First-principles data

Formula, Case, Functional, Remark, Core-level Hf 4f7/2 binding-energy shift (relative to the substrate's own line) [eV], Initial-state part of the Hf 4f7/2 shift (relative to the substrate's own line) [eV], Final-state (screening) part of the Hf 4f7/2 shift (relative to the substrate's own line) [eV]
"hydroxylated monoclinic HfO2(-111), with 2.3 terminal OH and 2.3 bridging OH per nm²", "surface Hf atom (bonded to 6 O, and to F of the adsorbate; 1.6 Å below the adsorbate-free surface's top heavy atom; one of 2 alike) beside intact adsorbed SiF4, coverage 0.76 per nm²", r2SCAN ΔSCF on r2SCAN+rVV10 geometries, "its lab check passed, but had no case like this; less sure for a transition metal in a compound", 0.32, 0.12, 0.20